With DFT-PBEsol, we obtain for Ti3Ir2NiIn2Si [Amm2] a cell volume per atom of 15.3 Å³/atom.
With DFT-PBEsol, we obtain for Ni4BPb [P4/mmm] a lowest optical-branch frequency at the BZ center (negative for an imaginary mode) of 83.88 1/cm.
With DFT-PBEsol, we obtain for intermetallic Ir5Co [C2/m] (magnetic configuration: parallel) a cell parameter a of 11.60 Å, a unit cell dimension b of 2.690 Å, a unit-cell edge length c of 5.348 Å, a density ρ of 20.86 g/cm^3 and an average nearest-neighbor distance of 2.635 Å.
Calculations on HMnOI [Pmc21] ((010) biaxial strain, ε = -1%) with CHGNet 0.3.0 (machine-learned potential) yield a cell volume per atom of 18.2 Å³/atom.